low-density amorphous InGaZnO4 (4.75 g/cm³), O atom (bonded to 2 In and 1 Ga; 3.32 Å from the defect) at interstitial H (charge -1; as H on metal; nearest metals Zn at 1.7 Å, In at 1.9 Å, In at 3.4 Å, Zn at 3.5 Å and Ga at 3.5 Å)
functional: r²SCAN
remark: not checked against measurements; a learned potential made the glass; usually not the lowest form at this charge; includes a lasting rearrangement of the glass; without the cell's charged background, about 0.2 eV higher per unit of positive charge; with the core hole its sign may differ
ΔEB(O 1s, initial state) with respect to the pristine-film O average: -0.39 eV
O 1s binding energy shift without final-state effects, relative to the same atom in the absence of the defect: -0.03 eV